Y5AgIn4 (P4/mmm), Cd substituting for In (14-fold site), 1 in 16 | vdW-DF3-opt2 (remark: doubtful: it includes the strain energy of another functional's geometry) | substitution energy: 0.31 eV
SrCa$_{3}$Mg (Pm$\bar{3}$m), In substitutional on Mg ($\mathrm{In_{Mg}}$), 1 out of 6 | HSE06 | density of states within about 0.4 eV of the Fermi level: 0.787 states/eV per atom
LiHSe (Cc), As substitutional on Se ($\mathrm{As_{Se}}$), 1 out of 24 | HSE06 | lattice constant a: 5.880 Å | lattice constant b: 5.892 Å | lattice constant c: 6.377 Å | mean distance from the doped site to its nearest neighbour: 1.535 Å | change in volume per atom: 0.295 %
MgRhCuSn (F-43m) | r2SCAN | theoretical band gap: 0.00 eV
TiRu$_{2}$Al (P4/mmm), (110) face, 6.4-Å-thick slab | r2SCAN | surface energy: 2.63 J/m²
SrPbTi$_{2}$O$_{6}$ (P$\bar{1}$), neutral Li interstitial ($\mathrm{Li_{i}}$), 40-atom simulation cell | r2SCAN (remark: doubtful) | net spin moment of the cell: 0.148 μB | largest spin moment on one atom: 0.016 μB
Cr$_{3}$CAs (Cmcm), (110) face, 8.4-Å-thick slab | PBEsol (remark: not the ground state; doubtful) | density of states within about 0.2 eV of the Fermi level: 0.887 states/eV per atom | spin polarisation near the Fermi level: -8.46 % | largest spin moment on one atom: 1.931 μB
CaLaPd4Ge2 (P-6m2) | PBEsol | formation energy: -0.75 eV per atom
KICl$_{2}$ (C2/c), (001) face, 4.3-Å-thick slab | HSE06 | electron affinity: 3.16 eV
SnPbSi$_{6}$C$_{4}$Ge$_{4}$ (Amm2) | TASK | density of states within about 0.4 eV of the Fermi level: 0.208 states/eV per atom
Nb4CoAs (P4/mcc) | PBEsol+DMFT | largest lasting moment of a d shell in the paramagnet: 0.128 μB | largest instantaneous moment of a d shell: 1.746 μB | mass enhancement of the quasiparticles: 1.152
AlPSiS (P3m1), two-dimensional crystal, layer number N = 1 | r²SCAN+D3(BJ) | electron effective mass: 0.74 electron masses